Calculated properties

HSE06 on r2SCAN geometries gives a Zn atom (bonded to 4 O at 1.84 to 2.24 Å) in amorphous 1:3:6 indium-gallium-zinc oxide (pristine, quenched model 8) (remark: such values missed their lab check; a learned potential made the glass) a ⁶⁷Zn quadrupolar coupling constant C_Q of -39.6 MHz. r2SCAN on r2SCAN+rVV10 geometries predicts that a surface Ir atom (bonded to 9 Ir, and to Cl and W of the adsorbate; 0.1 Å above the adsorbate-free surface's top heavy atom; one of 2 alike) beside the adsorbed product of the step WCl4* → WCl3* + Cl* (earlier: WCl5 dissociates at its bond to Cl) on bare Ir(111) (coverage 0.98 per nm²) (remark: the product may have lower forms) has a ground-state Bader charge of Ir of 0.05 e, a net Bader charge of the core-ionized iridium atom, core-hole charge included of -0.11 e and a highest minus lowest initial-state Ir 4f7/2 core-level shift (CLS) among like atoms of 0.11 eV. DFT-r2SCAN gives Ni on Ga's site at the Ga core of the Frank partial of vacancy type in GaAs (F-43m) (Burgers vector 1/3⟨111⟩, line along ⟨110⟩, fault plane (111), lowest core structure found, one defect per 16.0 Å of line) (remark: not checked against measurements) a core-site defect level (0/-1) above bulk Ev of 0.35 eV, a core-site defect level (-1/-2) above bulk Ev of 0.66 eV and a (0/-1) transition level above the bulk valence band maximum for the defect in bulk material of 0.29 eV. DFT-r2SCAN predicts that the F-La pair (Fᵢ–La_Zr) in baddeleyite (zirconium dioxide) (charge -2, atom: O with 3 Zr at 2.01 to 2.89 Å, 1 La at 2.37 Å, 1 F at 2.40 Å and 1 O at 2.41 Å, 2.4 Å from the defect) has a ground-state Bader charge of O of -1.28 e and a Bader charge difference Δq of O (defective minus pristine crystal) of 0.02 e. RPBE//rev-vdW-DF2 predicts that CHCHCHC* + CH* formation from CHCHCHCHC* on the (210) plane of HfSi with a terminating Si layer (unit cell edges b < c < a) (remark: not checked against measurements) has a ΔrE for separately adsorbed species of 0.13 eV. RPBE gives substitutional Cl_Co at the coincidence boundary between B20 CoSi (001) and bcc Ta (110) (1.15 nm² of interface per solute atom, supercell with 6:15 surface cells, rotation angle 1°, in-plane strains in Ta of 2.7% and -3.2%) (remark: the same calculation in r2SCAN missed its lab check; an idealized interface, with no sites tried inside the Ta; the interface was relaxed in a higher electronic state; the host has moments that may be an artifact; the conductor would break within itself first) a Rice-Wang embrittlement energy per solute atom, signed negative for embrittlers and positive for cohesion enhancers, solute ending up on the CoSi fracture surface of -3.56 eV. HSE06 on r2SCAN geometries predicts that an H atom (neighbours Zn at 1.62 Å (which has 3 O), Zn at 1.87 Å (4 O), In at 2.32 Å (4 O); nearest O at 2.47 and 2.60 Å) at an O vacancy holding one H (charge -1; as H on metal; the missing O was bonded to 2 In and 1 Zn; nearest metals Zn at 1.9 Å, In at 2.1 Å, In at 2.2 Å, Zn at 2.6 Å and Zn at 2.9 Å) in amorphous In-Zn oxide (In:Zn = 1:3) (remark: such values missed their lab check, which had only other elements; a learned potential made the glass; it may ionize in a larger cell; metals trap two of the electrons, and in HSE06 such forms are almost never as stable as charge +1) has a ²H NMR quadrupolar coupling parameter C_Q of 0.063 MHz and a quadrupole asymmetry parameter η of 0.34. DFT-PBEsol predicts that the band of the twist of CH2 bonded to C and N (mixed with the wag of CH2 bonded to two C; the higher in wavenumber of 2 such; one mode per cell) at the reacting site after the step O-H* + SiMe3(NC4H8) → O-SiMe2(NC4H8)* + CH4 on Q³ α-cristobalite SiO₂(101) surface (4.9 SiOH nm⁻²) (simulation cell of 1.6 nm²) (remark: not checked against measurements; the product may have lower forms; rough, from few k-points) has an IR band intensity per simulation cell (sum over both field directions parallel to the surface) of 1.7 km/mol. B3LYP-D4/C-PCM predicts that the second transition state in the aqueous cleavage of the Zn-O bond of Zn(OH)(H2O)2-OZn(OH)(H2O)2 (a cluster model of an oxide of In, Ga, Zn or Sn, such as IGZO or ITO) by H2SO4 (3 further explicit waters, etchant at 1 mol/L, its parts already together, a path on which the metal first binds the new group; at this point: Zn-O breaks) has a Zn–O distance to the leaving group of 2.690 Å and an imag. freq. (abs. value) of 88 cm^-1. r2SCAN molecular dynamics predicts that one impact of a neutral 25 eV Xe atom on Si(100)-(2×1), with one Cl on each dimer atom (incident along the normal, on a line that passes 1.91 Å from Si 1.2 Å below the top and 0.14 Å from Si 2.5 Å below the top, slab at 0 K, depths below the host's highest atom, negative above it) (remark: one trajectory, not a mean) has a projectile dNN (t = 67.8 fs) of 3.10 Å, a projectile dNN (t = 79.7 fs) of 2.66 Å, a projectile dNN (t = 95.3 fs) of 2.38 Å, a projectile dNN (t = 134.3 fs) of 2.51 Å, a projectile dNN (t = 282.7 fs) of 2.49 Å and a projectile dNN (t = 408.7 fs) of 2.72 Å. DFT-HSE06 predicts that a Mo-for-Zn substitution (Mo_Zn) in zincite (zinc(II) oxide) (charge +2, spin 1, about C3v symmetry, nucleus: Mo with 5 O at 1.91 to 2.19 Å, part of the defect and with the most spin) (remark: transition-metal guests' couplings missed their lab check; the orbital term is left out, and may be large) has a ⁹⁵Mo Fermi-contact hyperfine constant of 90.6 MHz and a molybdenum-95 axial hyperfine coupling b (A∥ = a + 2b) of -15.7 MHz. r2SCAN on r2SCAN+rVV10 geometries gives a surface Hf atom (bonded to 5 O and N, and to F of the adsorbate; 1.2 Å below the adsorbate-free surface's top heavy atom; one of 2 alike) beside reacted MoF6 (split into F5Mo (on O) and F (on Hf)) on aminated monoclinic HfO₂(001) (bridging NH₂: 3.8 nm⁻², bridging OH: 3.8 nm⁻²) (adsorption density 0.95 nm⁻²) (remark: the surface is metastable, as it has a lower form; other products may be lower) a ground-state Bader charge of Hf of 2.63 e, a net Bader charge of the core-ionized hafnium atom, core-hole charge included of 2.79 e and a highest minus lowest initial-state Hf 4f7/2 core-level shift (CLS) among like atoms of 0.20 eV. ωB97M-V/C-PCM//B3LYP-D4 gives the aqueous-phase reaction between HF and SiH₂(NH₂)(SiH₃) forming SiH₂F(NH₂) and SiH₄ (non-ionized species at 1 mol·L⁻¹ in pure water, solvent not modeled explicitly) (remark: checked against only a few measurements) a G(products) − G(reactants) at 25 °C of -157.0 kJ mol⁻¹. HISS gives an As-for-Al substitution (As_Al) in α-aluminum oxide (total magnetic moment 0 μB for q = 0 and 1 μB for q = -1) (remark: other motions may carry the capture; such barriers missed their lab check, and real ones can be far lower) a hole capture barrier from Marcus theory (initial charge state -1) of 1.62 eV. DFT-r2SCAN predicts that an As-for-O substitution (As_O) in bixbyite indium(III) oxide (Ia3̄, cubic) (spin-polarized, total moment 0 μB at charge state +5 and 1 μB at charge state +4, not the lowest-energy structure but a metastable one at charge state +5) (remark: it has rearranged away from the named sites; one charge is never the lowest (negative U); an unsure charge correction; one vibration describes it poorly; from an extrapolated curve; such values missed their lab check) has a Huang–Rhys factor on the q = +4 potential energy surface, starting from the q = +5 structure of 54. DD-r2SCAN predicts that the vacancy-S pair (V_Si–S_C) in 4H-silicon carbide (P6₃mc, hexagonal) (hk configuration, Si(h) and C(k) sites, total magnetic moment 1 μ_B for q = +1 and 2 μ_B for q = 0) (remark: the spin is unsure; may be a broken-symmetry spin state; such values missed their lab check) has a luminescence band width at 0 K for capture of an electron by the defect with charge +1 of 0.30 eV and an emission FWHM at 0 K for hole capture in charge state 0 of 0.41 eV.